## tetragonal Co2GaIr2Ti2Zn [P-4m2, no. 115]
r2SCAN results
volume: 13.4 Å3/atom

## orthorhombic Ga3InN4 [Pmm2, no. 25]
GFN1-xTB (tight binding) results
G_VRH: 46.38 GPa
E_VRH: 119.3 GPa
Poisson's ratio (Voigt–Reuss–Hill average): 0.286
Vickers hardness predicted by an empirical model: 7.004 GPa
longitudinal wave velocity of the polycrystalline aggregate: 5.207 km s⁻¹
shear sound speed (polycrystalline): 2.850 km s⁻¹

## tetragonal IrNi5 [P4/mmm, no. 123]
r2SCAN results
crystallographic density Dx: 11.83 g cm⁻³
mean nearest-neighbor separation: 2.477 Å
lattice parameter a: 2.562 Å
cell parameter along the c axis: 10.38 Å
mean bond length between the Ni site and its 12 nearest neighbours: 2.513 Å

## orthorhombic GeSiTi [Fdd2, no. 43], +1% axial strain in the [100] direction
MACE-MPA-0 (machine-learned potential) results
strain energy per atom: 1.016 meV atom⁻¹
longitudinal stress in uniaxial tension (+) or compression (−): 2.146 GPa